Q: What does r2SCAN+rVV10 give for a Pca2_1 HfO₂ (001) slab in vacuum (2 cation layers) (c is the polar axis, F⁻ adsorption on the positive side and F-for-O substitution on the negative side, each at 1 per 26 Å², sides assigned from the as-cleaved polarization) (remark: not checked against measurements; the film left that phase as it relaxed, and what it became depends on the search)?
A: The surface excess stress per side of the slab, parallel to the 5.01 Å cell axis (negative if compressive) is -0.37 N/m, the excess stress per surface transverse to the 5.01 Å cell edge (positive values tensile) is -1.25 N/m and the absolute in-plane excess shear stress per surface parallel to the 5.01 Å cell edge is 1.04 N/m.